DFT results

When cubic Y$_{3}$AlN in Pm-3m, No. 221 (-0.8% biaxial strain in the (111) plane) is calculated with PBEsol, the V/N is 20.9 Å³/atom. When orthorhombic SrO$_{4}$Cl$_{2}$ in Ccce, No. 68 is calculated with PET-OMAD-S+D3(BJ) (machine-learned potential) (remark: without LO-TO splitting), the highest Γ-point phonon frequency is 859 cm⁻¹. When rhombohedral ordered AlP$_{0.6}$As$_{0.4}$ in R3m, No. 160 is calculated with PBEsol, the lowest optical-branch frequency at the BZ center (negative for an imaginary mode) is 58.09 cm⁻¹. When tetragonal aluminium niobate in I4$_{1}$md, No. 109 (+1.5% shear strain between [001] and [100]) is calculated with PBEsol, the lowest optical-branch frequency at the BZ center (negative for an imaginary mode) is 65.80 cm⁻¹. When cubic NbNiCo$_{4}$ in F-43m, No. 216 is calculated with LDA, the magnetic moment per atom is 0.64 μB/atom. We ran r2SCAN on rhombohedral Ge$_{7}$S$_{5}$Se$_{2}$ in R-3m, No. 166 (remark: without LO-TO splitting) and found that its highest Γ-point phonon frequency is 253 cm⁻¹. We ran SCAN on trigonal La$_{2}$Ir in P-3m1, No. 164 and found that its formation energy from the elements is -0.75 eV/atom. When Mg2Sn in P63/mmc (on the lattice of Mg2Ga) is calculated with r2SCAN+rVV10 (remark: doubtful), the electronic DOS in a window of about ±0.2 eV centered on the Fermi energy is 0.335 states/eV per atom.